DFT results

According to LDA, the (100) surface of MoNiPt (Imm2, orthorhombic) (6.7-Å-thick slab) (remark: doubtful: it includes the strain energy of another functional's geometry) has a surface energy σ of 3.28 J/m2. At the r2SCAN level, the (100) surface of O4TaY (P21, monoclinic) (10.2-Å-thick slab) shows a CBM depth below vacuum of 3.52 eV.